## orthorhombic Ni₇UO₂(BO₄)₂(BO₃)₂ (Pnnm, No. 58)
r²SCAN+U results
electrons per atom (filled shells, Ni 3d): 8.2
band centre from the valence band top (filled shells, Ni 3d): -2.74 eV
electrons per atom (filled shells, U 6d): 1.6
band centre from the valence band top (filled shells, U 6d): -4.97 eV
electrons per atom (filled shells, U 5f): 2.4
band centre from the valence band top (filled shells, U 5f): -3.07 eV